Computed values

| crystal | space group | theory | remark | energy of mixing from HfNiBi and HfNiSb in the Pmma structure [meV/atom] |
|---|---|---|---|---|
| Bi1 Hf4 Ni4 Sb3 | Fmm2 | rVV10 | doubtful: the cell and its end members may not have kept one structure | -1.416 |
| Bi3 Hf4 Ni4 Sb1 | Fmm2 | N12 | doubtful: it includes the strain energy of another functional's geometry | -0.845 |